Computed values

DFT (PBEsol) predicts that Nb3N5 (Cmcm) has an energy of formation of -1.0 eV/atom.